{"formula": "a parallel bilayer of MoSi2N4 in AbBcBbA AbBcBbA stacking", "case": "under a vertical pressure of 1 GPa, sites lettered from the bottom, anions in capitals", "xc": "HSE06-D3(BJ) on r2SCAN+rVV10 geometries", "remark": "not checked against measurements; sensitive to the layer spacing, which this method didn't relax", "energy (enthalpy) relative to AbBcBbA BcCaCcB stacking [meV per unit cell]": 107.74}
{"formula": "parallel bilayer of WSi2N4 in AbBcBbA AbBcBbA stacking", "case": "under 1 GPa of vertical compressive stress, atomic planes lettered upward, capitals mark anions", "xc": "rev-vdW-DF2", "remark": "not checked against measurements", "energy (enthalpy) relative to AbBcBbA BcCaCcB stacking [meV per unit cell]": 78.81, "vdW gap d_vdW (atomic plane to atomic plane) [Å]": 3.355}